We ran r2SCAN meta-GGA on Ge-substituted InGaZnO4 (R3m, 25% of the In sublattice, 3.1×10²¹ cm⁻³) (crystal with Ga and Zn in separate layers, periodic array of neutral dopants, at the undoped r2SCAN lattice, no spin-orbit coupling) (remark: not checked against measurements) and found that its band velocity relative to the undoped band's (corrected for the array's band folding, at the Fermi surface) is 0.99, its spectral weight kept by the unfolded band (at the Fermi surface) is 89 %, its share of the band on Ge (at the Fermi surface) is 7.9 % and its share of the band on the replaced atom before doping (at the Fermi surface) is 6.0 %.
When bulk InAs (F-43m) in which P substitutes for 6.25% of the As (N_P = 1.1×10²¹ cm⁻³) (periodic array of neutral dopants, at the undoped r2SCAN+rVV10 lattice, no spin-orbit coupling) is calculated with LAK on r²SCAN geometries (remark: not checked against measurements), the band velocity relative to the undoped band's (corrected for the array's band folding, conduction band, at the level that one electron per dopant would reach) is 0.99, the spectral weight kept by the unfolded band (conduction band, at the level that one electron per dopant would reach) is 100 %, the share of the band on P (conduction band, at the level that one electron per dopant would reach) is 3.3 % and the share of the band on the replaced atom before doping (conduction band, at the level that one electron per dopant would reach) is 2.9 %.
When Ga-doped SiGe (F-43m, 7.3×10²⁰ cm⁻³, 3.12% of Ge sites substituted) (ordered alloy, periodic array of neutral dopants, at the undoped r2SCAN lattice, no spin-orbit coupling) is calculated with r2SCAN meta-GGA (remark: not checked against measurements), the band velocity relative to the undoped band's (corrected for the array's band folding, at the Fermi surface) is 1, the spectral weight kept by the unfolded band (at the Fermi surface) is 94 %, the share of the band on Ga (at the Fermi surface) is 4.3 % and the share of the band on the replaced atom before doping (at the Fermi surface) is 1.9 %.
When H-substituted InGaZnO4 (R3m, 2.78% of the O sublattice, 1.4×10²¹ cm⁻³) (crystal with Ga and Zn in separate layers, periodic array of neutral dopants, site beside 1 Ga and 3 Zn, at the undoped r2SCAN lattice, site symmetry m, no spin-orbit coupling) is calculated with TASK on r²SCAN geometries (remark: not checked against measurements), the band velocity relative to the undoped band's (corrected for the array's band folding, at the Fermi surface) is 0.90, the spectral weight kept by the unfolded band (at the Fermi surface) is 90 %, the share of the band on H (at the Fermi surface) is 0.5 % and the share of the band on the replaced atom before doping (at the Fermi surface) is 1.1 %.